Calculated properties

r2SCAN molecular dynamics gives the recoil ejection of GeF from the surface of HF-modified Ge(100) (1.6 HF nm⁻² added to the bare p(2×2) buckled-dimer surface) (6.676 eV center-of-mass recoil of GeF along the outward normal, with its Ge atom 1.68 Å below the highest atom and 3 Ge-Ge bonds to the substrate, cell area 1.28 nm², T = 0 K, one trajectory) a net spin moment inside the atomic spheres of the GeF at 145.3 fs of 0.20 Bohr magnetons, a net spin moment inside the atomic spheres of the GeF at 179.8 fs of 0.28 Bohr magnetons and a net spin moment inside the atomic spheres of the GeF at 220.3 fs of 0.34 Bohr magnetons.